Simulation summary

1. α-cristobalite SiO₂(101) with a single-silanol density of 4.9 nm⁻², reaction O-Sn(tBu)(NMe2)2* + NH3 → O-Sn(tBu)(NH2)(NMe2)* + HNMe2 (co-reactant's ligand exchange; following O-H* + Sn(tBu)(NMe2)3 → O-Sn(tBu)(NMe2)2* + HNMe2; the grafted Sn is bonded to one O of the surface), 1.63 nm² surface cell: HSE06-D3(BJ)//r²SCAN+rVV10 computed thin-slab band gap with surface states for the starting surface 4.94 eV, top of the slab's occupied states referenced to vacuum before the step -6.05 eV, slab LUMO energy relative to vacuum before the reaction step -1.11 eV, computed thin-slab band gap including surface states at the transition state 4.64 eV, computed thin-slab band gap including surface states after the reaction and removal of any gaseous product 5.10 eV, E_HOMO − E_vac of the slab after the reaction step with any gaseous product removed -6.42 eV
2. Ge(110) surface with each topmost Ge atom bonded to one F atom, etch step (*Ge)(*GeF)2GeF + HCl(g) → (*Ge)(*GeF)GeClF + *GeHF (HCl breaking the Ge-Ge chain bond), 1.36 nm² supercell: HSE06-D3(BJ)//r²SCAN+rVV10 (remark: its k-points omit Γ, so the gap may be too wide) computed electronic band gap of the thin slab prior to the step, with surface states included 2.43 eV, highest occupied orbital energy of the initial slab on the absolute vacuum scale -7.84 eV, lowest unoccupied level of the slab relative to the vacuum level before reaction -5.41 eV, computed band gap of the thin slab at the transition state, including surface states 1.80 eV, computed HOMO–LUMO gap of the thin slab with the reaction products adsorbed, including surface states 2.33 eV
3. (2×1)-reconstructed Si(100) surface with each dimer atom capped by a single H, etch step (*Si)2(*SiH)Si• + CHF3(g) → (*Si)2(*SiH)SiF + CHF2(g) (the dangling bond taking F from CHF3), 1.18 nm² supercell: HSE06-D3(BJ)//r²SCAN+rVV10 (remark: its k-points omit Γ, so the gap may be too wide) computed electronic band gap of the thin slab prior to the step, with surface states included 1.47 eV, highest occupied orbital energy of the initial slab on the absolute vacuum scale -5.29 eV, lowest unoccupied level of the slab relative to the vacuum level before reaction -3.82 eV, computed band gap of the thin slab at the transition state, including surface states 0.87 eV, computed thin-slab band gap including surface states after the reaction step and removal of any gaseous product 2.09 eV, E_HOMO − E_vac of the slab (after the step, any gaseous product desorbed) -5.70 eV
4. GaN(10-10), with one OH on each top Ga and one H on each top N, etch step *Ga + *NH + HF(g) + H2O(g) → *Ga-F + *NH-H + H2O(g) (HF splitting its H-F bond over Ga and NH, with H2O as the proton's relay), 0.99 nm² cell: HSE06-D3(BJ)//r²SCAN+rVV10 computed electronic band gap of the thin slab prior to the step, with surface states included 3.84 eV, highest occupied orbital energy of the initial slab on the absolute vacuum scale -7.14 eV, lowest unoccupied level of the slab relative to the vacuum level before reaction -3.30 eV
5. β-Si3N4(0001) with 6.0 NH2 and 6.0 NH per nm², reaction N-H* + In(NMe2)3 → N-In(NMe2)2* + HNMe2 (first ligand exchange), 1.50 nm² cell: r²SCAN+rVV10 computed thin-slab band gap with surface states for the starting surface 3.70 eV, computed thin-slab band gap including surface states at the transition state 3.52 eV, computed thin-slab band gap including surface states after the reaction and removal of any gaseous product 3.30 eV
6. chlorine-passivated Si₀.₅Ge₀.₅(100)-2×1 surface with a single Cl bonded to every dimer atom, etch step (*Ge)(*Si)(*SiCl)GeCl + Cl2(g) → (*Ge)(*Si)GeCl2 + *SiCl2 (Cl2 breaking the Ge-Si dimer bond), Ge with Cl at 2.16 Å, Si at 2.41 and 2.47 Å and Ge at 2.44 Å in the initial state, 2.47 Å bond ruptured, 1.22 nm² per cell: HSE06-D3(BJ)//r²SCAN+rVV10 (remark: its k-points omit Γ, so the gap may be too wide; one random arrangement of the alloy) computed electronic band gap of the thin slab prior to the step, with surface states included 1.89 eV, highest occupied orbital energy of the initial slab on the absolute vacuum scale -6.56 eV, lowest unoccupied level of the slab relative to the vacuum level before reaction -4.67 eV, computed HOMO–LUMO gap of the thin slab with the reaction products adsorbed, including surface states 1.98 eV
7. pristine (010) facet of β-phase Ga₂O₃, etch step CHF3(g) → CF2 (near the surface, with no covalent bond to it) + F (on 2 Ga) + H (on 1 O) (CHF3 breaking its C-F bond), 1.37 nm² supercell: r²SCAN+rVV10 (remark: the surface is metastable, as it has a lower form) computed electronic band gap of the thin slab prior to the step, with surface states included 1.87 eV, computed HOMO–LUMO gap of the thin slab with the reaction products adsorbed, including surface states 1.86 eV
8. hydroxylated bixbyite Y2O3(111), with 3.1 bridging OH per nm², reaction OH* + N2H4 → NHNH2* + H2O (surface group's replacement), 1.94 nm² cell: HSE06-D3(BJ)//r²SCAN+rVV10 computed thin-slab band gap with surface states for the starting surface 4.64 eV, top of the slab's occupied states referenced to vacuum before the step -5.83 eV, slab LUMO energy relative to vacuum before the reaction step -1.19 eV, computed thin-slab band gap including surface states after the reaction and removal of any gaseous product 4.59 eV, E_HOMO − E_vac of the slab after the reaction step with any gaseous product removed -5.68 eV, lowest unoccupied orbital energy of the slab on the vacuum scale after the step, once any gaseous product has left -1.09 eV